DFT results

Task: estimate the r2SCAN ΔSCF on r2SCAN+rVV10 geometries result for a Hf atom (in Cl3Hf; bonded to 3 Cl, and to As of the surface) of the adsorbed product of the step HfCl4 → HfCl3* + Cl* on clean InAs(110) (coverage 0.64 per nm²) (remark: not checked against measurements; the product may have lower forms; less sure for a transition metal in a compound).
Answer: initial-state part of the Hf 4f7/2 shift (relative to Hf bonded to 4 Cl in gaseous HfCl4) -0.01 eV